{"formula": "CuTe2Cl", "sg": "P21/c, #14", "xc": "r2SCAN+rVV10", "calculated band gap [eV]": 0.62, "experimental value": "optical gap = 1.2 eV (single crystal, 298 K, spectral reflectance)"}
{"formula": "cadmium in silver at 400°C", "xc": "PBEsol energies in the five-frequency model", "activation energy of the solute's diffusion [eV]": 1.70}
{"formula": "Y5IrPt2As2", "sg": "Cmcm, #63", "case": "non-spin-polarized", "xc": "r2SCAN+rVV10", "density [g/cm³]": 8.55, "cohesive energy [eV/atom]": 6.14, "states at Fermi level [per eV per atom]": 0.473}
{"formula": "GaInAs2", "xc": "GGA-PBEsol", "energy above the binaries [meV per atom]": 20.0}